4H-SiC [P63mc, #186], Hf at the C position, 4H polytype, hexagonal C site, charge state +2, Hf relaxed off-center, resembling a vacancy-interstitial pair, free-carrier scattering neglected, defect concentration 1×10²⁰ cm⁻³, directionally averaged by PBEsol (partly with r²SCAN force constants) + T-matrix and Boltzmann transport (remark: the same calculation in r2SCAN missed its lab check on dopants that give free carriers; the defect's scattering is probably a little low; from a small supercell, whose images affect the defect strongly) => κ_lat at 300 K with the defect modeled as a pure force-constant perturbation 164 W/m-K
alpha-Al2O3, P at the O position, charge -1, atom: Al with 5 O at 1.81 to 2.16 Å and 1 P at 2.09 Å, 2.1 Å from the defect by r2SCAN => net Bader charge on Al in the ground state 2.44 e, Al Bader charge variation ΔQ with respect to the perfect lattice -0.07 e
alpha-quartz SiO2 [P3221], interstitial Ir, in its lowest form at each charge by DD-r²SCAN (remark: not checked against measurements) => relaxation volume of the defect with charge 0 29.0 Å^3
gaseous Hf(OMe)4(NCMe), name: (acetonitrile)tetramethoxohafnium by ωB97M-V//ωB97X-D3(BJ) => √⟨r²⟩ of the excess-electron orbital at the anion's equilibrium structure 1.9 Å
non-crystalline In–Ga–Zn oxide with [In]:[Ga]:[Zn] = 2:3:1, O atom (bonded to 1 In and 2 Ga; 2.57 Å from the defect) at interstitial H (charge -1; as a hydroxyl; nearest metals Ga at 2.5 Å, Ga at 2.7 Å, In at 2.8 Å, In at 3.0 Å and Ga at 3.2 Å) by r2SCAN (remark: such values missed their lab check; a learned potential made the glass; it may ionize in a larger cell; metals trap two of the electrons, and in HSE06 such forms are almost never as stable as charge +1; the sign means little, as η is near 1) => ¹⁷O C_Q 5.18 MHz, electric field gradient asymmetry parameter 0.94
CoSi [P213, #198], free-standing 1.75 nm thick (100) film, 32 atomic layers, both surfaces Co/Si-terminated and cut 0.87 Å above the next Co/Si plane, T = 300 K, transport along the higher-conductivity in-plane <100> direction, projected onto atomic spheres by r2SCAN (remark: magnetic here, unlike the bulk, perhaps spuriously; functionals differ widely on its moments) => fraction of the ballistic conductance carried by layer 25 from the top (Co) 7.9 %, fraction of the ballistic conductance carried by layer 26 from the top (Si) 0.6 %, fraction of the ballistic conductance carried by layer 27 from the top (Si) 0.5 %, fraction of the ballistic conductance carried by layer 28 from the top (Co) 7.9 %, fraction of the ballistic conductance carried by layer 29 from the top (Co) 13.4 %, fraction of the ballistic conductance carried by layer 30 from the top (Si) 1.5 %
isolated slab with 8 metal-atom layers built from bulk P21/c HfO2 in the (-101) orientation, 1 O_ads (peroxide)/35 Å² on each face by r²SCAN+rVV10 (remark: not checked against measurements) => cation Bader charge averaged over cation layer 1 on both sides (layer 1 = outermost) 2.59 e, cation Bader charge averaged over cation layer 2 on both sides (layer 1 = outermost) 2.65 e, cation Bader charge averaged over cation layer 3 on both sides (layer 1 = outermost) 2.65 e, cation Bader charge averaged over cation layer 4 on both sides (layer 1 = outermost) 2.65 e
amorphous InGaZnO4 (cooled at 270 K/ps), O atom (bonded to 2 Ga and 1 Zn; 2.93 Å from the defect) at interstitial H (charge +1; as a hydroxyl; nearest metals Ga at 2.5 Å, Zn at 2.5 Å, Ga at 2.7 Å, Ga at 3.4 Å and In at 3.4 Å) by HSE06 on r²SCAN geometries (remark: such values missed their lab check; a learned potential made the glass; the sign means little, as η is near 1) => ¹⁷O C_Q 4.08 MHz
ion-pair production in the gas phase (e + PtBr4 → PtBr3⁺ + Br⁻ + e) by ωB97M-V//ωB97X-D3(BJ) (remark: not checked against measurements; a ground state's spin is unsure) => thermodynamic threshold energy at 0 K 7.78 eV
Hf0.5Zr0.5O2, tetragonal, S.G. P42/nmc, 0 GPa, Hf16Zr16O64 quasirandom supercell, single configuration by PBEsol (remark: the same calculation in r2SCAN+rVV10 missed its lab check; functionals disagree widely) => tr(ε^S)/3 (static, relative) 63.4, smallest eigenvalue of the static ε_r tensor at zero strain change 18.8, intermediate principal clamped static permittivity ε^S 84.8, ε_max^S (static, largest principal value) 86.6
non-crystalline In-Zn oxide of metal composition In:Zn = 1:1, O atom (neighbours Zn at 1.95 Å (which has 4 O), Zn at 1.97 Å (4 O), In at 2.10 Å (6 O), In at 2.38 Å (6 O); 2.36 Å from the defect) at interstitial H (charge 0; as H on metal; nearest metals Zn at 1.7 Å, Zn at 1.8 Å, In at 3.0 Å, In at 3.1 Å and Zn at 3.2 Å) by HSE06 on r²SCAN geometries (remark: a learned potential made the glass; the structure isn't a minimum in HSE06; this form is never the stable one in HSE06) => ¹⁷O Fermi contact term -31.0 MHz, smallest-magnitude principal value of the ¹⁷O hyperfine tensor -6.8 MHz, ¹⁷O HFC tensor principal value of intermediate magnitude -7.0 MHz, largest-magnitude ¹⁷O A-tensor principal component -79.2 MHz
gaseous ZnMe(SiCl3), name: methyl(trichlorosilyl)zinc by ωB97M-V//ωB97X-D3(BJ) => C(2p) character of the hole left by vertical ionisation 32 %, Cl(3p) character of the hole left by vertical ionisation 29 %, Si(3p) character of the hole left by vertical ionisation 16 %, Si(3s) character of the hole left by vertical ionisation 11 %, share of the vertical-ionization hole orbital not accounted for by the isolated atoms' occupied shells 8 %, RMS radius of the orbital vacated by vertical ionization 2.5 Å
HF adsorption on AlN(0001) with F coverage of three quarters relative to the top Al atoms, adsorbed as the whole molecule, 1.00 per square nanometre by ωB97M-V//r²SCAN+rVV10 (remark: not checked against measurements; partly dissociated, with a bond stretched by over 18%; the slab has an unscreened polarization field; a bond of the surface opens) => E_ad (negative values indicate attraction to the surface) -1.48 eV
am-Ga2O3, O atom (neighbours Ga at 1.90 Å (which has 4 O), Ga at 2.00 Å (4 O), Ga at 2.12 Å (4 O), Ga at 2.14 Å (5 O); 2.28 Å from the defect) at an O vacancy (charge 0; the missing O was bonded to 3 Ga; nearest metals Ga at 1.5 Å, Ga at 1.7 Å, Ga at 2.0 Å, Ga at 2.8 Å and Ga at 3.1 Å) by r2SCAN (remark: not checked against measurements; a learned potential made the glass; with the core hole its sign may differ) => initial-state contribution to the O 1s binding energy shift from the average over O atoms in the defect-free film 1.14 eV, change in the atom's initial-state O 1s binding energy on introducing the defect 0.57 eV
ion-pair production in the gas phase (e + SbO2Cl → SbO2⁺ + Cl⁻ + e) by ωB97M-V//ωB97X-D3(BJ) (remark: not checked against measurements; unsure, as CCSD(T) disagrees; a ground state's spin is unsure) => thermodynamic threshold energy at 0 K 8.88 eV
HfO2/SiO2 on Si(001) (model 2), O atom (bonded to 2 Si at 1.62 to 1.67 Å with an angle of 144°; 3.0 Å from the defect's centre; 1.0 Å into the amorphous SiO2 from the Si/SiO2 interface at the channel's upper face) at a Si dangling bond (backed by three Si) (charge 0; spin moment 1 μB; 0.8 Å into the Si from the Si/SiO2 interface at the channel's upper face) in a stack by HSE06 (remark: one small model of the interface) => ground-state intrinsic atomic orbital charge q_IAO of O -0.89 e